First-principles data

DFT (r2SCAN) run on α-quartz silicon(IV) oxide, interstitial C atom (C_i), charge 0 finished: Bader charge of O (one atom 0.6 Å from the defect's centre) = -1.09 e, Bader charge of Si (mean over 2 atoms 2.2 Å from the defect's centre) = 3.11 e, Bader charge of O (mean over 2 atoms 2.8 Å from the defect's centre) = -1.62 e, Bader charge of O (one atom 2.9 Å from the defect's centre) = -1.61 e, Bader charge of O (one atom 3.0 Å from the defect's centre) = -1.61 e, Bader charge of O (mean over 2 atoms 3.1 Å from the defect's centre) = -1.61 e
r²SCAN on r²SCAN+rVV10 geometries run on amorphous InGaZnO4 with 6.9 OH per nm², surface O atom (bonded to H and Ga, and to Si of the adsorbate; donating an H bond to O; 0.4 Å above the adsorbate-free surface's top heavy atom) beside intact adsorbed SiH2Cl2, coverage 0.86 per nm² (remark: one small patch, and a learned potential made the glass; the surface is metastable, as it has a lower form; at best metastable, as a reacted form is lower) finished: Bader charge of O (ground state) = -1.42 e, Bader charge of O (with the core hole, counting its charge) = -0.88 e